DFT results

With r²SCAN, we obtain for a Pd3Te2(001) slab (Cmcm, #63) (outermost layer a half layer of Te, subsurface Pd) an E_vac − EF of 4.71 eV. Calculations on a TiW(011) slab (Pmmn, #59) (outermost layer TiW, subsurface TiW) with r²SCAN yield an E_vac − EF of 3.72 eV.